formula & symmetry & method & E_f [eV/atom] \\
\hline
hafnium molybdenum niobium nitride HfMo2NbN4 & Pmm2, #25 & r2SCAN meta-GGA & -0.98 \\
rubidium yttrium iodide Rb3YI6 & R-3, #148 & DFT (PBEsol) & -1.64 \\